Calculated properties

Q: What does harmonic transition-state theory on RPBE//rev-vdW-DF2 give for the dissociation of adsorbed CH3CH2CHC into adsorbed CH3CHCHC and H on the N/Ti-terminated TiN(100) surface?
A: The log10 of the forward rate constant in s⁻¹ at 200 °C is -2.4, the log10 of the forward rate constant in s⁻¹ at 300 °C is 0.2, the log10 of the forward rate constant in s⁻¹ at 400 °C is 2.0 and the log10(k_rev/s⁻¹) at 300 °C, per site at unit coverages is 9.0.

Task: estimate the harmonic transition-state theory on rev-vdW-DF2 result for the reaction Me-amd* + O* → CH3NC(CH3)NCH2* + OH* on Ru(10-11) (Me-amd: N,N'-dimethylacetamidinate) (remark: this method missed its lab check on barriers).
Answer: log10 of the site-normalized forward rate constant in s⁻¹ at unit coverages, 200 °C -1.3, log10 of the site-normalized forward rate constant in s⁻¹ at unit coverages, 300 °C 1.2, log10 of the site-normalized forward rate constant in s⁻¹ at unit coverages, 400 °C 3.0 and log10(k_rev/s⁻¹) at 300 °C, per site at unit coverages 1.8

Q: What does harmonic transition-state theory on rev-vdW-DF2 give for Rh(C2H5)F5* + H* → RhF5* + C2H6* on Rh(111) (remark: this method missed its lab check on barriers; only an estimate, as no saddle converged)?
A: The log10 of the site-normalized forward rate constant in s⁻¹ at unit coverages, 200 °C is -1.5, the log10 of the site-normalized forward rate constant in s⁻¹ at unit coverages, 300 °C is 1.1, the log10 of the site-normalized forward rate constant in s⁻¹ at unit coverages, 400 °C is 2.9 and the log10(k_rev/s⁻¹) at 300 °C, per site at unit coverages is -3.1.

Task: estimate the harmonic transition-state theory on optB88-vdW//rev-vdW-DF2 result for the reaction Ta(NH2)Cl5* + H* → Ta(NH2)Cl4* + HCl* on N-terminated ε-TaN(10-11) (remark: the same calculation in rev-vdW-DF2 missed its lab check on barriers; only an estimate, as no saddle converged; a reactant or product has no intact minimum).
Answer: log10 of the site-normalized forward rate constant in s⁻¹ at unit coverages, 200 °C -24.3, log10 of the site-normalized forward rate constant in s⁻¹ at unit coverages, 300 °C -17.6 and log10 of the site-normalized forward rate constant in s⁻¹ at unit coverages, 400 °C -13.0

Q: What does harmonic transition-state theory on RPBE//rev-vdW-DF2 give for the elementary step Al(CH3)Cl2* → AlCl2* + CH3* on RhAl(110) with mixed Al/Rh termination?
A: The log10 of the forward rate constant in s⁻¹ at 200 °C is 9.0, the log10 of the forward rate constant in s⁻¹ at 300 °C is 9.5, the log10 of the forward rate constant in s⁻¹ at 400 °C is 9.8, the log10(k_rev/s⁻¹) at 300 °C, per site at unit coverages is 10.1 and the log10 of the fraction of gas-phase collisions with the surface that lead to reaction at 300 °C is -1.2.

Task: estimate the harmonic transition-state theory on r2SCAN+rVV10//rev-vdW-DF2 result for surface decomposition of CH2NH2* to CH2NH* + H* on the Si termination of tetragonal-phase WSi2(112) (remark: the same calculation in rev-vdW-DF2 missed its lab check on barriers).
Answer: log10 of the forward rate constant in s⁻¹ at 200 °C 3.1, log10 of the forward rate constant in s⁻¹ at 300 °C 4.8, log10 of the forward rate constant in s⁻¹ at 400 °C 6.0 and log10(k_rev/s⁻¹) at 300 °C, per site at unit coverages 0.1

Q: What does harmonic transition-state theory on RPBE//rev-vdW-DF2 give for cyclo[CH(O)CHCHCHCH]* + O* → cyclo[CCHCH(O)CHCH]* + OH* on W(110)?
A: The log10 of the site-normalized forward rate constant in s⁻¹ at unit coverages, 200 °C is -3.9, the log10 of the site-normalized forward rate constant in s⁻¹ at unit coverages, 300 °C is -0.9, the log10 of the site-normalized forward rate constant in s⁻¹ at unit coverages, 400 °C is 1.2 and the log10(k_rev/s⁻¹) at 300 °C, per site at unit coverages is 8.5.

Q: What does harmonic transition-state theory on optB88-vdW//rev-vdW-DF2 give for the detachment of the N,N'-dimethylacetamidinate ligand from Al(Me-amd)Cl* to form AlCl* + Me-amd* on NiAl(110) with a mixed Al–Ni top layer (Me-amd: N,N'-dimethylacetamidinate) (remark: the same calculation in rev-vdW-DF2 missed its lab check on barriers; no saddle was found on the path)?
A: The log10 of the forward rate constant in s⁻¹ at 200 °C is 6.1, the log10 of the forward rate constant in s⁻¹ at 300 °C is 7.3, the log10 of the forward rate constant in s⁻¹ at 400 °C is 8.0 and the log10(k_rev/s⁻¹) at 300 °C, per site at unit coverages is 12.2.

Task: estimate the harmonic transition-state theory on r2SCAN+rVV10//rev-vdW-DF2 result for the dissociation of an adsorbed C6 chain into CCCC* and C2* on the Al-terminated Al3Ti(110) surface (chain-C6: a chain of bare carbon atoms) (remark: the same calculation in rev-vdW-DF2 missed its lab check on barriers).
Answer: log10 of the forward rate constant in s⁻¹ at 200 °C 0.3, log10 of the forward rate constant in s⁻¹ at 300 °C 2.4, log10 of the forward rate constant in s⁻¹ at 400 °C 3.9 and log10(k_rev/s⁻¹) at 300 °C, per site at unit coverages 7.5

Q: What does harmonic transition-state theory on rev-vdW-DF2 give for the reaction Ir(cyclo[C(CHCH3)CHCHCHCH])* → Ir* + cyclo[C(CHCH3)CHCHCHCH]* on Ir(211) (remark: this method missed its lab check on barriers; the saddle has no imaginary mode on a rigid slab)?
A: The log10 of the forward rate constant in s⁻¹ at 200 °C is 2.6, the log10 of the forward rate constant in s⁻¹ at 300 °C is 4.4, the log10 of the forward rate constant in s⁻¹ at 400 °C is 5.7 and the log10(k_rev/s⁻¹) at 300 °C, per site at unit coverages is 7.6.

Q: What does harmonic transition-state theory on RPBE//rev-vdW-DF2 give for SiCl4(ad) → SiCl3(ad) + Cl(ad) on Ni/Si-terminated NiSi(111) precovered with 2.6 × 10¹⁴ Si atoms/cm² (1.16 nm² cell) (remark: may be too fast, as any rise to the separated fragments isn't counted; the reactant is unbound in this method, so this means little)?
A: The log10 of the forward rate constant in s⁻¹ at 200 °C is 3.1, the log10 of the forward rate constant in s⁻¹ at 300 °C is 4.7 and the log10 of the forward rate constant in s⁻¹ at 400 °C is 5.8.

Task: estimate the harmonic transition-state theory on r2SCAN+rVV10//rev-vdW-DF2 result for the reaction C2H2* → 2 CH* on Al/Ir-terminated IrAl(110) (remark: the same calculation in rev-vdW-DF2 missed its lab check on barriers).
Answer: log10 of the forward rate constant in s⁻¹ at 200 °C -8.2, log10 of the forward rate constant in s⁻¹ at 300 °C -4.4, log10 of the forward rate constant in s⁻¹ at 400 °C -1.8, log10(k_rev/s⁻¹) at 300 °C, per site at unit coverages 4.3 and log10 of the fraction of gas-phase collisions with the surface that lead to reaction at 300 °C 0.0